DFT results

[PBEsol] Pb2ZrTiO6 (space group I4mm), -0.75% biaxial strain in the (001) plane: (001) out-of-plane strain = 1.163 %
[PBEsol] SiSn (space group Cm), +3% biaxial strain in the (001) plane: (001) out-of-plane strain = -3.857 %
[PBEsol] L10 TiGa (space group P4/mmm), +2.4% biaxial strain in the (001) plane (remark: doubtful): (001) out-of-plane strain = -2.308 %
[PBE] intermetallic Co2Au2In3Al3 (space group Pm), +2.4% biaxial strain in the (001) plane: (001) out-of-plane strain = -2.628 %